Computed values

Compound  Symmetry  System  Method  Result
Sr2ZrRuO6  No. 87  -  PBEsol+DMFT  largest lasting magnetic moment of any d shell in the paramagnetic regime 1.691 Bohr magnetons; maximum instantaneous local moment of a d shell 2.046 Bohr magnetons
FePd4Ni4  I4/mmm  -  PBEsol+DMFT  largest lasting magnetic moment of any d shell in the paramagnetic regime 2.917 Bohr magnetons; maximum instantaneous local moment of a d shell 3.037 Bohr magnetons
V2Au2Al3Ga  No. 69  -  PBEsol+DMFT  largest lasting magnetic moment of any d shell in the paramagnetic regime 1.144 Bohr magnetons; maximum instantaneous local moment of a d shell 2.208 Bohr magnetons; quasiparticle mass enhancement factor m*/mb 2.183
B2 TiRu  Pm-3m  -1.5% uniaxial strain along [111]  PBEsol+DMFT  largest lasting magnetic moment of any d shell in the paramagnetic regime 0.045 Bohr magnetons; maximum instantaneous local moment of a d shell 1.556 Bohr magnetons; quasiparticle mass enhancement factor m*/mb 1.115
MoGe2  No. 180  -  PBEsol+DMFT  largest lasting magnetic moment of any d shell in the paramagnetic regime 0.000 Bohr magnetons; maximum instantaneous local moment of a d shell 1.726 Bohr magnetons; quasiparticle mass enhancement factor m*/mb 1.073
Pd2AuBi4  No. 166  3 GPa  PBEsol+DMFT  largest lasting magnetic moment of any d shell in the paramagnetic regime 0.015 Bohr magnetons; maximum instantaneous local moment of a d shell 0.689 Bohr magnetons; quasiparticle mass enhancement factor m*/mb 1.007
Ti3ZnN2  P63/mmc  -  PBEsol+DMFT  largest lasting magnetic moment of any d shell in the paramagnetic regime 0.129 Bohr magnetons; maximum instantaneous local moment of a d shell 1.544 Bohr magnetons; quasiparticle mass enhancement factor m*/mb 1.193
RuZn  No. 123  at the lattice parameters of FeZn  PBEsol+DMFT  largest lasting magnetic moment of any d shell in the paramagnetic regime 0.289 Bohr magnetons; maximum instantaneous local moment of a d shell 1.476 Bohr magnetons; quasiparticle mass enhancement factor m*/mb 1.321
MnFeCo2Pb2  Pmc21  -  PBEsol+DMFT  largest lasting magnetic moment of any d shell in the paramagnetic regime 3.442 Bohr magnetons; maximum instantaneous local moment of a d shell 3.603 Bohr magnetons
V3NP  I4/mcm  on the lattice of Cr3NP  PBEsol+DMFT  largest lasting magnetic moment of any d shell in the paramagnetic regime 0.368 Bohr magnetons; maximum instantaneous local moment of a d shell 1.869 Bohr magnetons; quasiparticle mass enhancement factor m*/mb 1.343
La4NiPdN4  No. 65  biaxially strained by +3.6% in the (001) plane  PBEsol+DMFT  largest lasting magnetic moment of any d shell in the paramagnetic regime 0.000 Bohr magnetons; maximum instantaneous local moment of a d shell 0.767 Bohr magnetons
Fe2Co3Sn  No. 164  -  PBEsol+DMFT  largest lasting magnetic moment of any d shell in the paramagnetic regime 2.562 Bohr magnetons; maximum instantaneous local moment of a d shell 2.781 Bohr magnetons